Computed values

crystal; system; functional; remark; result
amorphous ternary oxide containing indium and zinc in a mole ratio of 1 to 1; "In atom (neighbours O at 2.07, 2.11, 2.16, 2.16 and 2.25 Å; nearest metal Zn at 2.91 Å; 5.29 Å from the defect) at an O vacancy (charge +1; the missing O was bonded to 2 In and 3 Zn; nearest metals Zn at 1.9 Å, In at 2.2 Å, Zn at 2.4 Å, Zn at 2.6 Å and In at 2.6 Å)"; r2SCAN; "a learned potential made the glass; it may ionize in a larger cell; this form is never the stable one in HSE06"; "integrated s spin density within the atom's PAW sphere 0.003 electrons; atomic p spin population (PAW sphere) 0.002 electrons; d component of the site-projected spin magnetisation (PAW sphere) 0.001 electrons"
amorphous In-Ga-Zn oxide (In:Ga:Zn = 1:3:2); "O atom (neighbours Ga at 1.83 Å (which has 3 O), In at 2.07 Å (5 O), In at 2.28 Å (6 O); 3.05 Å from the defect) at an O vacancy (charge +1; the missing O was bonded to 1 In and 2 Ga; nearest metals Ga at 1.8 Å, Ga at 1.8 Å, In at 2.5 Å, Ga at 3.0 Å and Zn at 3.2 Å)"; LAK on r²SCAN geometries; "a learned potential made the glass; this form is never the stable one in HSE06"; "integrated s spin density within the atom's PAW sphere 0.004 electrons; atomic p spin population (PAW sphere) 0.076 electrons"
low-density amorphous InGaZnO4 (5.53 g/cm³); "Ga atom (neighbours O at 1.84, 1.87 and 1.87 Å; nearest metal Zn at 2.56 Å; 2.09 Å from the defect) with the most spin in its sphere at an O vacancy (charge +1; the missing O was bonded to 2 Ga and 2 Zn; nearest metals Zn at 1.8 Å, Ga at 2.1 Å, Ga at 2.4 Å, Zn at 2.6 Å and Ga at 3.1 Å)"; r2SCAN; "a learned potential made the glass; this form is never the stable one in HSE06"; "integrated s spin density within the atom's PAW sphere 0.072 electrons; atomic p spin population (PAW sphere) 0.100 electrons; d component of the site-projected spin magnetisation (PAW sphere) 0.013 electrons"
amorphous In-Ga-Zn oxide (In:Ga:Zn = 1:3:6); "In atom (neighbours O at 2.08, 2.14, 2.14, 2.16 and 2.19 Å; nearest metal Zn at 3.17 Å; 5.1 Å from the defect) at an O vacancy (charge +1; the missing O was bonded to 1 In, 1 Ga and 2 Zn; nearest metals Ga at 1.9 Å, Zn at 2.0 Å, Zn at 2.3 Å, In at 2.8 Å and Ga at 3.5 Å)"; LAK on r²SCAN geometries; "a learned potential made the glass; this form is never the stable one in HSE06"; "integrated s spin density within the atom's PAW sphere 0.003 electrons; atomic p spin population (PAW sphere) 0.002 electrons; d component of the site-projected spin magnetisation (PAW sphere) 0.000 electrons"
amorphous ternary oxide containing gallium and zinc in a mole ratio of 5 to 1; "O atom (neighbours Ga at 1.86 Å (which has 4 O), Ga at 1.93 Å (4 O), Zn at 2.11 Å (4 O); 2.71 Å from the defect) at an O vacancy (charge +1; the missing O was bonded to 3 Ga; nearest metals Ga at 1.9 Å, Ga at 2.1 Å, Ga at 2.2 Å, Zn at 2.9 Å and Ga at 3.0 Å)"; r2SCAN; "a learned potential made the glass; it may ionize in a larger cell; this form is never the stable one in HSE06"; "integrated s spin density within the atom's PAW sphere 0.015 electrons; atomic p spin population (PAW sphere) 0.044 electrons"
amorphous ternary oxide containing indium and zinc in a mole ratio of 2 to 1; "In atom (neighbours O at 2.13, 2.17, 2.18 and 2.18 Å; nearest metal Zn at 3.11 Å; 2.03 Å from the defect) with the most spin in its sphere at an O vacancy holding one H (charge 0; as H on metal; the missing O was bonded to 2 In and 1 Zn; nearest metals In at 2.0 Å, In at 2.0 Å, Zn at 3.0 Å, Zn at 3.3 Å and In at 3.7 Å)"; r2SCAN; "a learned potential made the glass; it may ionize in a larger cell; this form is never the stable one in HSE06"; "integrated s spin density within the atom's PAW sphere 0.143 electrons; atomic p spin population (PAW sphere) 0.089 electrons; d component of the site-projected spin magnetisation (PAW sphere) 0.002 electrons"
amorphous Ga2O3; "H atom (neighbours Ga at 1.52 Å (which has 4 O); nearest O at 2.35 and 2.52 Å) at an O vacancy holding one H (charge 0; as H on metal; the missing O was bonded to 3 Ga; nearest metals Ga at 1.8 Å, Ga at 1.8 Å, Ga at 2.5 Å, Ga at 3.1 Å and Ga at 3.4 Å)"; HSE06 on r²SCAN geometries; "a learned potential made the glass; this form is never the stable one in HSE06"; integrated s spin density within the atom's PAW sphere 0.007 electrons
amorphous In-Ga-Zn-O (In:Ga:Zn = 1:1:4); "O atom (neighbours Ga at 1.86 Å (which has 4 O), Zn at 2.06 Å (5 O), Zn at 2.07 Å (4 O), Zn at 2.08 Å (4 O); 2.87 Å from the defect) at an O vacancy (charge +1; the missing O was bonded to 3 Zn; nearest metals Zn at 1.9 Å, Zn at 1.9 Å, Zn at 2.5 Å, Zn at 3.0 Å and Zn at 3.0 Å)"; LAK on r²SCAN geometries; "a learned potential made the glass; it may ionize in a larger cell; this form is never the stable one in HSE06"; "integrated s spin density within the atom's PAW sphere 0.005 electrons; atomic p spin population (PAW sphere) 0.038 electrons"
amorphous In-Ga-Zn-O (In:Ga:Zn = 2:1:1); "In atom (neighbours O at 2.06, 2.15, 2.18, 2.20 and 2.28 Å; nearest metal In at 3.32 Å; 4.73 Å from the defect) at an O vacancy (charge +1; the missing O was bonded to 2 In and 2 Zn; nearest metals Zn at 1.8 Å, Zn at 1.9 Å, In at 2.0 Å, In at 2.4 Å and Ga at 3.7 Å)"; r2SCAN; "a learned potential made the glass; it may ionize in a larger cell; this form is never the stable one in HSE06"; "integrated s spin density within the atom's PAW sphere 0.006 electrons; atomic p spin population (PAW sphere) 0.001 electrons; d component of the site-projected spin magnetisation (PAW sphere) 0.000 electrons"
amorphous In-Ga-Zn-O (In:Ga:Zn = 2:1:2); "In atom (neighbours O at 2.07, 2.09, 2.14, 2.25 and 2.29 Å; nearest metal Ga at 3.02 Å; 5.42 Å from the defect) at an O vacancy (charge +1; the missing O was bonded to 2 In, 1 Ga and 1 Zn; nearest metals Ga at 1.8 Å, Zn at 1.9 Å, In at 2.7 Å, In at 2.7 Å and Zn at 3.3 Å)"; HSE06 on r²SCAN geometries; "a learned potential made the glass; this form is never the stable one in HSE06"; "integrated s spin density within the atom's PAW sphere 0.001 electrons; atomic p spin population (PAW sphere) 0.000 electrons; d component of the site-projected spin magnetisation (PAW sphere) 0.000 electrons"
amorphous In-Ga-Zn-O (In:Ga:Zn = 3:1:2); "O atom (neighbours In at 2.06 Å (which has 5 O), In at 2.07 Å (4 O), In at 2.19 Å (6 O); 2.23 Å from the defect) at an O vacancy (charge +1; the missing O was bonded to 2 In and 1 Ga; nearest metals Ga at 1.7 Å, In at 2.1 Å, In at 2.4 Å, Ga at 3.4 Å and Zn at 3.5 Å)"; r2SCAN; "a learned potential made the glass; this form is never the stable one in HSE06"; "integrated s spin density within the atom's PAW sphere 0.005 electrons; atomic p spin population (PAW sphere) 0.054 electrons"
amorphous In-Ga-Zn-O (In:Ga:Zn = 2:3:1); "In atom (neighbours O at 2.09, 2.16, 2.23, 2.25, 2.26 and 2.28 Å; nearest metal Ga at 3.09 Å; 4.36 Å from the defect) at an O vacancy (charge +1; the missing O was bonded to 1 In and 2 Ga; nearest metals Ga at 1.9 Å, In at 2.6 Å, Ga at 2.8 Å, In at 3.2 Å and Ga at 3.5 Å)"; r2SCAN; "a learned potential made the glass; it may ionize in a larger cell; this form is never the stable one in HSE06"; "integrated s spin density within the atom's PAW sphere 0.006 electrons; atomic p spin population (PAW sphere) 0.000 electrons; d component of the site-projected spin magnetisation (PAW sphere) 0.000 electrons"